Calculations on zinc hexafluorozirconate (ZnZrF<sub>6</sub>) (R-3, no. 148) (-1.6% strain applied along the [0001] axis) with PET-OMAD-S (machine-learned potential) yield a strain energy per atom of 0.557 meV per atom and a tension-positive uniaxial stress of -0.697 GPa.
With GFN1-xTB (tight binding), we obtain for ordered AlP<sub>0.75</sub>As<sub>0.25</sub> (R3m, no. 160) (under biaxial strain of -1% in the (0001) plane) a strain energy per atom of 2.054 meV per atom and an average in-plane stress (tensile positive) of -1.562 GPa.
With PET-OMAD-S (machine-learned potential), we obtain for ordered ZnS<sub>0.25</sub>Se<sub>0.75</sub> (P3m1, no. 156) (under biaxial strain of -1% in the (0001) plane) a strain energy per atom of 1.785 meV per atom and an average in-plane stress (tensile positive) of -1.348 GPa.
Calculations on InGa2Al2As5 (I-4m2) (-3% uniaxial strain along [110]) with GFN1-xTB (tight binding) yield a strain energy per atom of 3.096 meV per atom and a tension-positive uniaxial stress of -1.357 GPa.